* HgPb2Br4(110) slab (space group C2/m), 4.2 Å thick film: HSEsol IP 6.87 eV
* V4WRu(101) slab (space group P4/mmm), 11.3 Å thick film: vdW-DF3-opt1 (remark: doubtful: it includes the strain energy of another functional's geometry) specific surface energy 3.33 J/m²
* CsKCd2Sb2 (space group P-3m1), neutral Sb vacancy, 24-atom cell: DD-r2SCANH (remark: doubtful: the moment doesn't fit the electron count, so bands are partly filled on this k-mesh) calculated HOMO-LUMO energy gap ΔEHL 0.000 eV, M_tot per cell 0.500 Bohr magnetons, maximum local spin moment 0.030 Bohr magnetons
* Ta2AlC MAX phase (space group P63/mmc), As substituting for Al, 1 in 8: HSE06 hybrid DFT (remark: doubtful) substitution energy 1.08 eV
* B2 OsAl(110) slab, 6.4 Å thick film: HSE06 hybrid DFT work function 4.79 eV
* MgCd2ZnS4(11-20) slab (space group R3m), 4.0 Å thick film: DFT (PBEsol) specific surface energy 0.38 J/m²
* Hf5Co2Pt (space group Fmmm), Ag_Pt, 1/4 substitution: BEEF-vdW (remark: doubtful: it includes the strain energy of another functional's geometry) substitution energy 2.29 eV
* Hf5MoRu4(101) slab (space group P4/mmm), 12.6 Å thick film: r2SCAN+SOC work function 3.71 eV
* hexagonal perovskite rubidium cobalt trichloride(11-20) slab (space group P63/mmc), 6.9 Å thick film: r2SCAN+rVV10 (remark: doubtful: the run may have ended in a false, metastable or unconverged electronic or spin state) conduction band minimum below the vacuum level 4.80 eV
* PdPtBi2 (space group P-3m1): DFT (PBEsol) atomic volume 22.4 A^3/atom
* Co2Cu5(100) slab (space group Immm), 6.1 Å thick film: r2SCAN+rVV10 maximum local spin moment 2.037 Bohr magnetons
* Fe3Co8NiPd (space group Cm): DFT (PBEsol) enthalpy of formation 0.03 eV per atom
* Cs4F3Br (space group Pmmm): PET-MAD-S 1.6 (machine-learned potential) atomic volume 33.3 A^3/atom
* Mg3Hg2Se5 (space group I-4m2), Sb_Se (next to 4 Hg), 1/25 substitution: r2SCAN meta-GGA substitution energy 1.57 eV
* WMoRh2 (space group Pmm2), V_W (q = 0), supercell of 32 atoms: WC density of states within about 0.4 eV of the Fermi energy 0.861 states/eV per atom
* Ge2Si (space group Cm), Ge_Si (q = 0) (site 1 of 4), in the germanium-rich limit, using a cell of 72 atoms: DFT-LDA (remark: doubtful: it includes the strain energy of another functional's geometry) energy of formation 0.03 eV
* antimony sulfobromide (space group C2/m), Sb_S (q = 0), 36-atom cell, μi = μi(pure element): PET-OMat-S (machine-learned potential) (remark: doubtful: it includes the strain energy of another functional's geometry) energy of formation 1.64 eV
* lanthanum aluminum germanide (space group P-6m2), V_La (q = 0), supercell of 24 atoms: DFT (PBEsol) density of states within about 0.4 eV of the Fermi energy 0.420 states/eV per atom
* Ba2Zr6O13 (space group C2/m), Ba_Zr (q = 0) (site 2 of 3), supercell of 42 atoms: HSE06 hybrid DFT density of states within about 0.4 eV of the Fermi energy 0.031 states/eV per atom
* B3AlNP3 (space group Amm2): vdW-DF3-opt2 (remark: doubtful: it includes the strain energy of another functional's geometry) enthalpy of formation -0.48 eV per atom
* LiCa5Zn5Sn (space group Imm2): DFT (PBEsol) Debye temperature ΘD from the average sound velocity 259.1 K
* Y3Sc3In2N8 (space group Pm), Y_i (q = 0), 32-atom cell, μi = μi(pure element): r2SCAN meta-GGA (remark: doubtful) energy of formation 8.53 eV
* Zr3MoRu2Si3 (space group Amm2): MACE-MPA-0 (machine-learned potential) enthalpy of formation -0.87 eV per atom
* NiAs-type magnesium telluride: LAK calculated maximum gap around the Fermi energy 1.333 eV, calculated HOMO-LUMO energy gap ΔEHL 1.333 eV; vs expt.: MgTe (zincblende, F-43m): band gap 3.4 eV (direct, low temperature)
* Ag3TeS3(001) slab (space group P21/m), 8.1 Å thick film: HSE06 hybrid DFT work function 5.31 eV
* Ag2MnF6 (space group C2/m): DFT (PBEsol) a-axis length 5.451 Å, lattice parameter b 9.186 Å, c lattice constant 4.847 Å, lattice angle β of the conventional cell 91.54 deg
* NiPd5Fe2 (space group I4/mmm): HSE06 hybrid DFT calculated energy gap 0.00 eV
* Ti3AlC (space group Cmcm), Al_i (q = 0), supercell of 30 atoms: DFT-LDA density of states within about 0.4 eV of the Fermi energy 0.699 states/eV per atom
* Sr2RuH6 (space group Fm-3m): PBEsol+DMFT calculated energy gap 2.55 eV
* K3Na2I5(010) slab (space group Immm), 13.7 Å thick film: DFT (PBEsol) conduction band minimum below the vacuum level 1.90 eV
* Sc3SiS2 (space group C2/m), In_Sc (site 1 of 2), 1/15 substitution: DFT (PBEsol) substitution energy 3.51 eV
* TaV2MoO6 (space group P1): HSE06 hybrid DFT (remark: doubtful) calculated maximum gap around the Fermi energy 1.795 eV, calculated HOMO-LUMO energy gap ΔEHL 1.795 eV, maximum local spin moment 2.472 Bohr magnetons